Task: estimate the rev-vdW-DF2 result for In2Sn in P-3m1.
Answer: magnetic moment 0.00 μ_B/atom

Q: What does r²SCAN give for SrRhAl4Si2 in No. 166?
A: The magnetic moment is 0.00 μ_B/atom.

Q: What does r²SCAN give for KIO3 in No. 161?
A: The magnetic moment is 0.00 μ_B/atom.

Task: estimate the r²SCAN result for Mn2BeB7 in No. 6.
Answer: magnetic moment 0.00 μ_B/atom

Task: estimate the GGA-PBEsol result for Hf2Ta2N3 in I4/mmm.
Answer: magnetic moment 0.00 μ_B/atom

Q: What does r²SCAN give for CuIn2AsS2 in No. 119?
A: The magnetic moment is 0.00 μ_B/atom.

Task: estimate the r²SCAN result for Mn16Ge3SbTe8 in No. 8.
Answer: magnetic moment 0.00 μ_B/atom

Task: estimate the r²SCAN+U result for LiCuO2 in No. 227.
Answer: magnetic moment 0.50 μ_B/atom

Q: What does HSE06 give for Zr3GeO8 in No. 121?
A: The magnetic moment is 0.00 μ_B/atom.

Task: estimate the r²SCAN result for Pm2Si2O7 in No. 14 (remark: 4f moments left out).
Answer: magnetic moment 0.00 μ_B/atom

Task: estimate the r²SCAN result for NdHf3F15 in No. 160 (remark: 4f moments left out).
Answer: magnetic moment 0.00 μ_B/atom

Q: What does r²SCAN give for YAu2Sn in No. 225?
A: The magnetic moment is 0.00 μ_B/atom.